B3Sb2P (Cmc2_1)
functional: r2SCAN+D3(BJ)
remark: doubtful
⟨ε∞⟩: 10.45
zero-frequency electronic refractive index (directional average): 3.233

Cs2BaZn2Se4 (C2/m)
functional: r2SCAN+D3(BJ)
⟨ε∞⟩: 4.505
zero-frequency electronic refractive index (directional average): 2.122